the hcp Ru(0001) / Mo-terminated A15 Mo3Al(001) junction, listed from the bottom up, matched at 15:4 surface cells, strained by up to 1.7%, each crystal's close-packed rows turned from the last one's by 14° by RPBE (remark: the same calculation in r2SCAN missed its lab check; an idealized interface; a lower structure may exist) -> work of adhesion (between the lower Ru and the upper Mo3Al) 4.12 J/m²
hcp Ru(0001)/CsCl-type OsSi(110) interface, listed from the bottom up, matched at 15:8 surface cells, strained by up to 1.2%, close-packed rows parallel by RPBE (remark: the same calculation in r2SCAN missed its lab check; an idealized interface) -> work of adhesion (between the lower Ru and the upper OsSi) 3.59 J/m²
(111)-oriented fcc Cu/fcc Rh bimetallic interface, the lowest in energy of 3 small samples, listed from the bottom up, matched at 13:12 surface cells, strained by up to 1.1%, each crystal's close-packed rows turned from the last one's by 16°, with about 50% of the atoms exchanged at random between the two interfacial planes by GGA-PBEsol (remark: the same calculation in r2SCAN missed its lab check; the mixing is imposed, and needn't be stable) -> work of adhesion (between the lower Cu and the upper Rh, including the energy of unmixing) 3.17 J/m²
the fcc Au(111) / bcc Mo(110) junction, listed from the bottom up, matched at 14:15 surface cells, strained by up to 1%, close-packed rows parallel by GGA-PBEsol (remark: the same calculation in r2SCAN missed its lab check; an idealized interface) -> work of adhesion (between the lower Au and the upper Mo) 3.44 J/m²
C54 TiSi2(001) / 4 atomic planes of bcc Ta(110) / C54 TiSi2(001) junction, listed from the bottom up, matched at 4:10:4 surface cells, strained by up to 1.2%, each crystal's close-packed rows turned from the last one's by 4° then 4°, with a the shortest axis and c the longest by RPBE (remark: the same calculation in r2SCAN missed its lab check; an idealized interface) -> work of adhesion (between the Ta and the upper TiSi2) 3.67 J/m²
fcc Rh(111) / δ-Ni2Si(010) junction, listed from the bottom up, matched at 11:2 surface cells, strained by up to 1.7%, each crystal's close-packed rows turned from the last one's by 1° by RPBE (remark: the same calculation in r2SCAN missed its lab check; an idealized interface) -> work of adhesion (between the lower Rh and the upper Ni2Si) 3.38 J/m²
bcc W(110) / 1 atomic plane of rock-salt TiN(001) / bcc W(110) junction, listed from the bottom up, matched at 15:12:15 surface cells, strained by up to 2.2%, each crystal's close-packed rows turned from the last one's by 8° then 8° by RPBE (remark: the same calculation in r2SCAN missed its lab check; an idealized interface; a layer is distorted or partly rebuilt; a lower structure may exist) -> work of adhesion (between the TiN and the upper W) 3.51 J/m²
two CsCl-type RhAl(110) crystals separated by 7 atomic planes of rock-salt TaN(111) with N termination, listed from the bottom up, matched at 8:12:8 surface cells, strained by up to 2.9%, each crystal's close-packed rows turned from the last one's by 7° then 7° by RPBE (remark: the same calculation in r2SCAN missed its lab check; an idealized interface; a layer is distorted or partly rebuilt) -> work of adhesion (between the TaN and the upper RhAl) 0.58 J/m²